[Boltzmann equation in r²SCAN] orthorhombic ZnAl2GeN4 (Pmn21, orthorhombic), temperature: 300: Tr(κ_L)/3 (r2SCAN, T = 300 K) = 71.18 W/mK, r2SCAN BTE phonon thermal conductivity κ_ph in the direction of poorest heat conduction at 300 K = 63.60 W/mK, lattice thermal conductivity anisotropy ratio κ_max/κ_min at 300 K (BTE, r2SCAN) = 1.19, mean relative phonon linewidth at 300 K (r2SCAN) = 0.4 %, ratio of coherence conductivity κ_c to total lattice thermal conductivity κ_L at 300 K (BTE with the r2SCAN functional) = 0.23 %
[r²SCAN+rVV10] ullmannite-type BiIrSe: crystallographic density D_x = 12.64 g/cm3, energy relative to the most stable decomposition products = -79 meV per atom, E_coh = 4.61 eV per atom [experimental value: density = 12.82 g/cm³ (pyrite type, 298 K, ordered, X-ray density)]
[r²SCAN] rhombohedral FeGa (R-3m, rhombohedral): crystallographic density D_x = 7.85 g/cm3, energy relative to the most stable decomposition products = 12 meV per atom, E_coh = 3.86 eV per atom, D(E_F) = 0.48 per eV per atom
[r²SCAN] tetragonal Hf4ZrC4 (I4/m, tetragonal): spectral width of the hyperbolic region = 0.00 eV, chroma in the L*a*b* color space = 7, L* = 74.2, color coordinate a* = -1, colour coordinate b* = 7, lowest principal plasma energy = 3.33 eV
[r²SCAN] ScTi2N3 (I4/mmm): ρ_ph(300 K) along the most conductive axis = 29.02 μΩ·cm
[HSE06] orthorhombic BiCd2O2(AsO4) (Cmc21, orthorhombic): computed smallest direct band-gap energy E_g,dir = 3.75 eV
[strained cells' levels (r²SCAN, without spin-orbit coupling)] rhombohedral HgGa4As4Se (R3m, rhombohedral): deformation potential constant E_1 for electrons = 8.0 eV
[G₀W₀@r²SCAN] Ti6Al2C (P-3m1), start: r²SCAN: G0W0 quasiparticle lifetime of electrons 2 eV above the Fermi level = 4.0 fs, inelastic mean free path of electrons at 2 eV from one-shot GW = 0.5 nm, G0W0 hole lifetime at 2 eV = 3.3 fs, inelastic scattering length of holes at 2 eV in the G0W0 approximation = 0.6 nm, inelastic mean free path of electrons at 5 eV from one-shot GW = 0.2 nm
[r²SCAN+U] rhombohedral Cr3MoO6 (R3, rhombohedral): formation energy = -2.2 eV per atom
[r²SCAN+rVV10] CuIn3As2Se2 (P-4m2), (001) surface: surface energy per unit area = 0.4 J/m²
[r²SCAN] cubic AcPt3 (Pm-3m, cubic): crystallographic density D_x = 16.97 g/cm3, energy relative to the most stable decomposition products = 249 meV per atom, E_coh = 5.89 eV per atom, D(E_F) = 0.57 per eV per atom
[r²SCAN, for the best-conducting or the mean polarisation] Ho2HgPb3 (Amm2): E_pl of the lowest plasmon mode (best-conducting or average polarization) = 12.30 eV